Within r²SCAN (our DFT code, four layers), O on Fe–Co–Fe(110) under +3% strain is found to have an energy of adsorption of oxygen at 1/4 ML surface coverage of -3.71 eV.
Within r²SCAN (our DFT code), O2 on 1 ML Pt/Ir(111) with 3/8 ML coadsorbed oxygen (beside the pair) is found to have a barrier to O2 dissociation of 0.83 eV, an energy change on dissociative chemisorption of O2 of 0.65 eV and an initial work function before O2 adsorbs of 6.17 eV.
O adsorbed on monolayer Pt on Au(111) under +2% strain was studied in the mean of r²SCAN and BEEF-vdW, where its energy of adsorption of oxygen at 1/4 ML surface coverage equals -1.73 eV, its differential O adsorption energy from 1/4 to 1/2 ML equals -1.19 eV, its oxygen adsorption energy for the coverage step from 1/2 to 1 ML equals 0.1 eV, its Φ(1/4 ML) − Φ(clean) equals -0.02 eV, its surface-normal vibrational wavenumber of O at 1/4 ML equals 348 cm-1 and its swap energy of the two topmost layers of the oxygen-covered surface equals 0.40 eV per atom.
oxygen on Pt(111), after 3 L of O2 at 250 K was studied in the mean of r²SCAN and BEEF-vdW (remark: a saddle wasn't confirmed), where its E_ads of the last O atoms equals -1.08 eV and its average E_ads of O equals -1.08 eV.
Within CCSD(T) at the basis limit, the insertion of GeHF into the FH2Si–NH2 bond is found to have an activation barrier for insertion of 42.58 kJ mol⁻¹ and a Δ_rE of -43.90 kJ mol⁻¹.
the Σ5(310) grain boundary of Cu doped interstitially with O at site 1 was studied in r²SCAN (our DFT code, on a learned potential's structure), where its RA equals 0.946 fΩ m².
Within kinetic Monte Carlo on r²SCAN (VASP), oxygen adsorbed on V(110) after dosing 1000 L O2 at 250 K is found to have an oxygen coverage of 1 ML.
a Σ13(510) grain boundary in tungsten with chlorine segregated to interstitial site 1 was studied in LDA (SIESTA, on a learned potential's structure, basis: double-ζ polarised, mesh ang: 28, reach ang: 12, transmission mesh ang: 130), where its RA equals 1.702 fΩ m².
the Ir Σ5(210) GB with interstitial Si (site 1) and interstitial B (site 2) in a 2× supercell was studied in r²SCAN (VASP, on a learned potential's structure, cutoff ev: 450, mesh ang: 32), where its per-defect segregation energy equals -1.31 eV.
Within LDA (SIESTA, on a learned potential's structure, single-ζ, mesh ang: 28, reach ang: 12, transmission mesh ang: 130), Cu Σ5(210) GB + C_i (site 2) + S_Cu (loose site) is found to have a RA of 0.813 fΩ m².
Within r²SCAN (VASP, on a learned potential's structure, cutoff ev: 450, grain ang: 13, mesh ang: 32, relaxed ang: 9), a Σ19(331) grain boundary in Cu with S for its roomy atom, in a 2-fold cell is found to have a per-defect segregation energy of -0.81 eV and a grain boundary energy of 0.47 J m⁻².
Within r²SCAN (VASP), O/Tc(1 ML)/Ru/Ir(111) is found to have an energy of adsorption of oxygen at 1/4 ML surface coverage of -3.82 eV and a differential O adsorption energy from 1/4 to 1/2 ML of -3.58 eV.
a Σ9(114) CSL boundary in copper in its second atomic arrangement was studied in r²SCAN (our DFT code, on a learned potential's structure, mesh ang: 49), where its grain boundary energy equals 0.78 J m⁻².
the As hop Si²⁺ → Si³⁺ → O in model B of the Si(001)–SiO2 interface (entry 6, Si–Si distance 2.32 Å, Si–O–Si angle 137°) was studied in HSE06 hybrid DFT, where its migration barrier equals 2.09 eV.
Within kinetic Monte Carlo on r²SCAN (VASP), oxygen on the Ir(111)-supported Rh monolayer following 300 L O2 exposure at 210 K is found to have an oxygen coverage of 0.49 ML.
Within r²SCAN (VASP, unrelaxed), S for Si in plane 3 (site 1, with 4 Si as neighbours) at a contact of amorphous Ti0.50Si0.50 on Si, wide sample 7 is found to have a segregation energy with respect to a bulk site of -1.14 eV and a Φ_Bn shift of -0.432 eV.